| formula | method | remark | segregation energy from its most stable site in bulk Mo (negative if bound) [eV] |
|---|---|---|---|
| H diffusion along the Σ9 (114)[1-10] symmetric tilt grain boundary in bcc Mo | RPBE | the same calculation in r2SCAN missed its lab check | -0.84 |